Simulation summary

Crystal, Space group, Case, Method, V/N [Å^3/atom]
Cd3S2Se, C2/c, -, DFT-PBEsol, 20.6
Ni2Co7 intermetallic, Immm, (100) in-plane biaxial strain of -1%, MEAM (force field), 10.9
AgRhSi2, P21/m, -, PET-OMat-S (machine-learned potential), 16.0
lead tin magnesium telluride (PbSn2Mg2Te5), I4mm, under uniaxial strain of +2% in the [110] direction, DFT (LDA), 29.9
Cd3Hg2ZnTe6, P3m1, +0.8% biaxial strain in the (0001) plane, DFT (r2SCAN), 34.6
Pb4HgSeTe4, I4mm, -, DFT (r2SCAN), 32.9
face-centered cubic Ar, -, under 6 GPa, HSE06+D3, 25.2
stannite Cu2ZnGeS4, -, -, N12, 18.2
aluminum indium chromium oxide (AlInCr2O8), P-3m1, -, DFT-PBEsol, 14.3
1T-SiTe2, P-3m1, -, r2SCAN+D3(BJ), 27.8
HgTl4P4Te, R3m, -, MS0, 28.9
lead molybdenum oxide (Pb3MoO6), C2/m, (001) in-plane biaxial strain of -2%, hybrid DFT (HSE06), 15.2
CoPt4Zn intermetallic, P4/mmm, -, rVV10, 15.0
chalcopyrite CdGeAs2, -, -, DFT (r2SCAN), 25.3
Nb3WMo3, Fmm2, -, DFT (r2SCAN), 16.6
strontium copper indium telluride (SrCu3InTe4), Ama2, -, DFT (r2SCAN), 28.0